formula; symmetry; functional; result
C7H3Br2NO5; P21/c; r2SCAN+rVV10; "first-neighbor distance r(H–O) 0.99 Å; first-neighbor distance r(C–H) 1.08 Å; first-neighbor distance r(C–O) 1.23 Å; first-neighbor distance r(O–N) 1.23 Å; dNN(C–C) 1.37 Å; first-neighbor distance r(C–Br) 1.88 Å"
double perovskite Sr2FeIrO6; P21/c; r2SCAN+U; "first-neighbor distance r(Ir–O) 1.96 Å; first-neighbor distance r(Fe–O) 2.00 Å; first-neighbor distance r(Sr–O) 2.56 Å"
La2Pt4Al3Sn; P-4m2; r2SCAN; "first-neighbor distance r(Pt–Al) 2.48 Å; first-neighbor distance r(Pt–Sn) 2.66 Å; first-neighbor distance r(La–Pt) 3.34 Å"
Cs2Rb3BaCl6; C2/m; r2SCAN+rVV10; "first-neighbor distance r(Ba–Cl) 3.15 Å; first-neighbor distance r(Rb–Cl) 3.21 Å; first-neighbor distance r(Cs–Cl) 3.41 Å"
Rb2FeSe2; Ibam; r2SCAN+rVV10; "first-neighbor distance r(Fe–Se) 2.47 Å; first-neighbor distance r(Rb–Se) 3.40 Å"
LaIr4Sn6; I-42m; r2SCAN; "first-neighbor distance r(Ir–Sn) 2.60 Å; first-neighbor distance r(La–Ir) 3.24 Å"
Ba3Lu2Zn5O11; F-43m; r2SCAN; "first-neighbor distance r(Zn–O) 1.93 Å; first-neighbor distance r(Lu–O) 2.20 Å; first-neighbor distance r(Ba–O) 2.77 Å"
Mg3Pd4Ag; R-3m; r2SCAN; "first-neighbor distance r(Mg–Pd) 2.66 Å; first-neighbor distance r(Pd–Ag) 2.76 Å"
argyrodite-type Ag8TiS6; -; r2SCAN; "first-neighbor distance r(Ti–S) 2.27 Å; first-neighbor distance r(Ag–S) 2.46 Å"
AlBr3 (aluminum bromide); C2/m; r2SCAN+rVV10; first-neighbor distance r(Al–Br) 2.50 Å
Y3Ir2PdIn2Sn; Amm2; r2SCAN; "first-neighbor distance r(Pd–Sn) 2.73 Å; first-neighbor distance r(Pd–In) 2.77 Å; first-neighbor distance r(Ir–Sn) 2.81 Å; first-neighbor distance r(Y–Ir) 2.98 Å"
Nb2Rh9Zn; P4/mmm; r2SCAN; "first-neighbor distance r(Nb–Rh) 2.68 Å; dNN(Rh–Rh) 2.71 Å; first-neighbor distance r(Rh–Zn) 2.71 Å"
(N2H5)2(C6O4Cl2); P21/c; r2SCAN+rVV10; "first-neighbor distance r(H–N) 1.02 Å; first-neighbor distance r(C–O) 1.25 Å; dNN(C–C) 1.40 Å; first-neighbor distance r(C–Cl) 1.74 Å"
Na2Zn2O3; P43212; r2SCAN; "first-neighbor distance r(Zn–O) 1.91 Å; first-neighbor distance r(Na–O) 2.30 Å"
VO2Te; C2/m; r2SCAN+U; "first-neighbor distance r(V–O) 2.07 Å; first-neighbor distance r(O–Te) 2.20 Å"
Rb2KPaCl8; P2/m; r2SCAN+rVV10; "first-neighbor distance r(Pa–Cl) 2.55 Å; first-neighbor distance r(Rb–Cl) 3.07 Å; first-neighbor distance r(K–Cl) 3.15 Å"